First-principles data

isolated neutral Ca–Mn diatomic system, lowest electronic state found, relative to the separated-atom limit; scalar-relativistic CCSD(T) (remark: not checked against measurements); interatomic potential energy U(r) at r = 0.6 Å 536.6 eV; interatomic potential energy U(r) at r = 0.7 Å 292.3 eV; interatomic potential energy U(r) at r = 0.8 Å 170.1 eV; interatomic potential energy U(r) at r = 0.9 Å 106.2 eV; interatomic potential energy U(r) at r = 1 Å 67.85 eV; interatomic potential energy U(r) at r = 1.1 Å 43.97 eV
isolated neutral V–Nb diatomic system, lowest electronic state found, relative to the separated-atom limit; scalar-relativistic PBE0 (remark: not checked against measurements); interatomic potential energy U(r) at r = 0.6 Å 897.4 eV; interatomic potential energy U(r) at r = 0.7 Å 522.9 eV; interatomic potential energy U(r) at r = 0.8 Å 297.3 eV; interatomic potential energy U(r) at r = 0.9 Å 170.5 eV; interatomic potential energy U(r) at r = 1 Å 99.25 eV; interatomic potential energy U(r) at r = 1.1 Å 57.77 eV
an isolated pair of neutral Mg and Ru atoms, lowest electronic state found, relative to the separate atoms; scalar-relativistic PBE0 (remark: not checked against measurements); interatomic potential energy U(r) at r = 1.1 Å 57.92 eV; interatomic potential energy U(r) at r = 1.2 Å 37.15 eV; interatomic potential energy U(r) at r = 1.3 Å 24.30 eV; interatomic potential energy U(r) at r = 1.4 Å 15.93 eV; interatomic potential energy U(r) at r = 1.5 Å 10.27 eV; interatomic potential energy U(r) at r = 1.6 Å 6.566 eV
isolated neutral Zr–Ta diatomic system, lowest electronic state found, relative to the separated-atom limit; scalar-relativistic ωB97M-V (remark: not checked against measurements; lacks spin-orbit coupling, which matters here); interatomic potential energy U(r) at r = 1.1 Å 134.0 eV; interatomic potential energy U(r) at r = 1.2 Å 83.04 eV; interatomic potential energy U(r) at r = 1.3 Å 50.70 eV; interatomic potential energy U(r) at r = 1.4 Å 30.13 eV; interatomic potential energy U(r) at r = 1.5 Å 17.13 eV; interatomic potential energy U(r) at r = 1.6 Å 9.072 eV
isolated neutral S–Ni diatomic system, lowest electronic state found, relative to the separated-atom limit; scalar-relativistic r²SCAN (remark: not checked against measurements); interatomic potential energy U(r) at r = 0.5 Å 856.9 eV; interatomic potential energy U(r) at r = 0.6 Å 491.7 eV; interatomic potential energy U(r) at r = 0.7 Å 272.8 eV; interatomic potential energy U(r) at r = 0.8 Å 152.3 eV; interatomic potential energy U(r) at r = 0.9 Å 88.42 eV; interatomic potential energy U(r) at r = 1 Å 53.01 eV
an isolated pair of neutral Sc and La atoms, lowest electronic state found, relative to the separate atoms; scalar-relativistic MP2 (remark: not checked against measurements; less sure, as one determinant describes the pair poorly); interatomic potential energy U(r) at r = 1.3 Å 51.39 eV; interatomic potential energy U(r) at r = 1.5 Å 23.12 eV
isolated neutral Ru–I diatomic system, lowest electronic state found, relative to the separated-atom limit; scalar-relativistic CCSD(T) (remark: not checked against measurements); interatomic potential energy U(r) at r = 1.4 Å 47.96 eV; interatomic potential energy U(r) at r = 1.5 Å 30.35 eV; interatomic potential energy U(r) at r = 1.6 Å 18.80 eV; interatomic potential energy U(r) at r = 1.8 Å 5.806 eV; interatomic potential energy U(r) at r = 2 Å 0.229 eV; interatomic potential energy U(r) at r = 2.2 Å -2.020 eV
isolated neutral Fe–Cs diatomic system, lowest electronic state found, relative to the separated-atom limit; scalar-relativistic CCSD(T) (remark: not checked against measurements); interatomic potential energy U(r) at r = 1.5 Å 18.46 eV; interatomic potential energy U(r) at r = 1.6 Å 12.15 eV; interatomic potential energy U(r) at r = 2 Å 2.615 eV; interatomic potential energy U(r) at r = 2.2 Å 1.169 eV; interatomic potential energy U(r) at r = 2.4 Å 0.459 eV; interatomic potential energy U(r) at r = 2.6 Å 0.079 eV